formula	case	functional	remark	result
bare Mo(110) surface	Ti atom (bonded to 4 Br, and to 4 Mo of the surface) of intact adsorbed TiBr4, surface concentration Γ = 0.89 nm⁻²	r2SCAN ΔSCF on r2SCAN+rVV10 geometries	not checked against measurements; partly dissociated, with a bond stretched by over 18%; at best metastable, as a reacted form is lower; less sure for a transition metal in a compound	XPS chemical shift of Ti 2p3/2 vs. Ti bonded to 4 Br in TiBr₄(g) (adsorbate-free surface work function added) -5.61 eV; titanium 2p3/2 chemical shift (initial-state part, relative to titanium bonded to 4 Br in TiBr₄ vapour, after adding the work function of the surface without adsorbates) -2.32 eV; final-state (FS) term of the Ti 2p3/2 CLS (ref. Ti bound to 4 Br in TiBr₄ gas, adsorbate-free surface WF added) -3.29 eV
bare TiO₂ anatase (101) surface	surface Ti atom (bonded to 5 O, and to N of the adsorbate; 0.7 Å below the adsorbate-free surface's top heavy atom; one of 2 alike) beside intact adsorbed SiMe2(NMe2)2, surface concentration Γ = 0.86 nm⁻²	r2SCAN ΔSCF on r2SCAN+rVV10 geometries	its lab check passed, but had no case like this; less sure, as electrons probably drifted into a level that the hole pulls down; less sure for a transition metal in a compound	EB(Ti 2p3/2) − EB(substrate Ti 2p3/2) -0.11 eV; Ti 2p3/2 core-level shift from the substrate line (final-state part only) 0.01 eV
pristine TiN(100)	surface Ti atom (bonded to 5 N, and to F of the adsorbate; 0.1 Å above the adsorbate-free surface's top heavy atom) beside reacted CF (split into C (on N and Ti) and F (on Ti)), surface concentration Γ = 0.86 nm⁻²	RPBE ΔSCF on r2SCAN+rVV10 geometries	its lab check passed, but had no case like this; other products may be lower	EB(Ti 2p3/2) − EB(substrate Ti 2p3/2) 0.78 eV